Computed values

BaSiN2 (Cmce, #64)
functional: r2SCAN+rVV10
density: 5.33 g/cm³
energy above competing phases: -134 meV/atom
cohesive energy: 5.61 eV/atom

AlTi3CN3 (Pm-3m)
functional: r²SCAN
formation energy: -1.49 eV/atom

NaIrSe2 (R-3m, #166)
functional: r2SCAN+rVV10
density: 7.69 g/cm³
cohesive energy: 4.24 eV/atom

SrPbP2S6 (P2_1, #4)
functional: r2SCAN+rVV10
density: 3.89 g/cm³
energy above competing phases: 1 meV/atom
cohesive energy: 4.01 eV/atom

strontium stannate (Imma, #74)
functional: r2SCANh
magnetic moment: 0.00 μB/atom

Rb2PbCr2O8 (R-3m, #166)
functional: r2SCAN+rVV10
magnetic moment: 0.00 μB/atom

lithium barium phosphate (P31c, #159)
functional: r²SCAN
electronic permittivity by r2SCAN: 2.69

Tl2CrTiCl6 (C2/m, #12)
functional: r²SCAN
volume: 26.0 Å³/atom

KFe2P2 (I4/mmm)
functional: GGA-PBE
formation energy: -0.54 eV/atom

CoAlBO4 (I-4, #82)
functional: r2SCAN+U
density: 3.74 g/cm³
energy above competing phases: 50 meV/atom

ZnCo2O3 (Cmc2_1, #36)
functional: r2SCAN+U
spin polarisation of a current along its best direction: 0.0 %
largest altermagnetic splitting: 0.00 eV
mean altermagnetic splitting: 0.000 eV
lead of the best altermagnetic order over the best other: -0.2 meV per magnetic atom

Fe2AsS3 (Pm)
functional: r²SCAN
formation energy: -0.41 eV/atom

Re2FeSi (Fm-3m)
functional: r²SCAN
density: 14.56 g/cm³
cohesive energy: 6.20 eV/atom
states at Fermi level: 0.585 per eV per atom

NdNi2Si2 (I4/mmm, #139)
functional: r²SCAN
bulk modulus: 136 GPa

Tl3TaS4 (I-42d, #122)
functional: r²SCAN
magnetic moment: 0.00 μB/atom

In2Al3P5 (I-4m2, #119)
functional: r2SCAN+rVV10
magnetic moment: 0.00 μB/atom